* CrPTeS3 (C2/m): r²SCAN+rVV10 electron effective mass 0.72 m_0